Computed values

MoCo3Ni3 (P4mm) by r2SCAN => calculated density 9.46 g cm⁻³, energy relative to the most stable decomposition products 41 meV atom⁻¹, E_coh 4.82 eV per atom, density of states at the Fermi energy 0.74 per eV per atom
Al2MoO5 (C2/m) by r2SCAN => calculated density 4.54 g cm⁻³, energy relative to the most stable decomposition products 118 meV atom⁻¹, E_coh 6.12 eV per atom
LaTiO3 (P4/mbm) by r2SCAN+U => calculated density 6.26 g cm⁻³
tetragonal As2 Co1 Fe1 In2 O10 Th4 (P-4m2) by r2SCAN => calculated density 7.98 g cm⁻³, E_coh 6.39 eV per atom
tetragonal Hg1 O2 Rb2 (I4/mmm) by r2SCAN => calculated density 5.50 g cm⁻³, energy relative to the most stable decomposition products -246 meV atom⁻¹, E_coh 2.68 eV per atom
Mg2RhPt (Fm-3m) by r2SCAN => calculated density 9.61 g cm⁻³, E_coh 4.37 eV per atom, density of states at the Fermi energy 0.334 per eV per atom
monoclinic Mn2 S5 Sc2 (C2/m) by r2SCAN+rVV10 => calculated density 3.44 g cm⁻³, E_coh 5.09 eV per atom
monoclinic lanthanum diphosphide (LaP2) (P2_1/c), spin polarization neglected by r2SCAN+rVV10 => calculated density 4.89 g cm⁻³, E_coh 5.05 eV per atom; vs expt.: LaP2 (high-temperature LaAs2 type, Cc): density = 4.86 g/cm³ (single crystal)
monoclinic Cu2 Na1 O2 (C2/m) by r2SCAN+U => calculated density 5.18 g cm⁻³, energy relative to the most stable decomposition products -34 meV atom⁻¹
orthorhombic Bi1 Sb1 Sr4 Te1 (I2_12_12_1) by r2SCAN+rVV10 => calculated density 5.37 g cm⁻³, energy relative to the most stable decomposition products -16 meV atom⁻¹, E_coh 3.69 eV per atom
Ag2PtZrO5 (Cmcm) by r2SCAN => calculated density 7.90 g cm⁻³, energy relative to the most stable decomposition products 112 meV atom⁻¹, E_coh 4.88 eV per atom, density of states at the Fermi energy 0.07 per eV per atom
trigonal B2 C6 Mg1 (P-31m) by r2SCAN => calculated density 2.31 g cm⁻³, energy relative to the most stable decomposition products 104 meV atom⁻¹, E_coh 6.66 eV per atom, density of states at the Fermi energy 0.00 per eV per atom